Simulation summary

1. 4H-SiC, La replacing Si (La_Si), 4H structure, k site of the Si sublattice, defect charge -1, 1e20 defects per cm³, phonon-carrier scattering excluded: r2SCAN + T-matrix and Boltzmann transport (remark: this method missed its lab check on dopants that give free carriers; the defect's scattering is probably a little low) average rate of phonon scattering by defects at 2 THz 7.5 ns⁻¹, average rate of phonon scattering by defects at 3 THz 960 ns⁻¹, average rate of phonon scattering by defects at 4 THz 120 ns⁻¹, average rate of phonon scattering by defects at 6 THz 65 ns⁻¹, average rate of phonon scattering by defects at 8 THz 110 ns⁻¹, average rate of phonon scattering by defects at 12 THz 100 ns⁻¹